DFT results

[LDA] Cs3TeO3F3 in R3 (remark: doubtful: it includes the strain energy of another functional's geometry): enthalpy of formation = -2.24 eV/atom
[LDA] H1 Se1 Tl1 in I4mm: hole effective mass (harmonic mean over directions) = 0.309 m_e
[r2SCAN] Ir1 Nb1 Ta1 V1 in F-43m (remark: doubtful): mean Fermi velocity ⟨vF⟩ = 2.546 10⁵ m/s
[HSE06] FeNi2Ge in Fm-3m: calculated band gap Eg = 0.00 eV